Simulation summary

With PET-OMat-S (machine-learned potential), we obtain for RuCoAl2 (space group Fm-3m) (-1.6% uniaxial strain along [111]) a lowest optical phonon frequency at Γ (imaginary shown as negative) of 209.8 cm-1.
Calculations on FeNi9Pt2 (space group P4/mmm) with GGA-PBEsol yield a cell length a of 3.566 angstrom, a c-axis lattice parameter of 10.67 angstrom, a ρ_calc of 11.92 g/cm3 and a mean nearest-neighbour distance of 2.486 angstrom.
As measured, CsI (Pm-3m) has a shear modulus of 7.3 GPa (CsCl type), a Young's modulus of 18 GPa, a C11 of 24.5 GPa (CsCl structure, single crystal, 298 K, adiabatic, ultrasonic), a C12 of 6.36 GPa (single crystal, 298 K) and a C44 of 6.31 GPa. With GGA-PBE, we obtain for cubic caesium iodide a VRH shear modulus G of 5.47 GPa, an isotropic Young's modulus in the Voigt–Reuss–Hill (VRH) scheme of 13.85 GPa, an elastic stiffness c11 of 21.17 GPa, an elastic stiffness c12 of 4.23 GPa and an elastic stiffness c44 of 4.05 GPa.
In experiments on FePt3 (Pm-3m), the density is 18.42 g/cm³ (isoferroplatinum, calculated from X-ray cell) and a = 3.866 Å (isoferroplatinum). Calculations on L12 FePt3 (space group Pm-3m) with GGA-PBEsol (remark: not the ground state) yield a ρ_calc of 18.58 g/cm3, a mean nearest-neighbour distance of 2.726 angstrom, a cell length a of 3.855 angstrom and an average distance from the Fe site to its 12 nearest neighbors of 2.726 angstrom.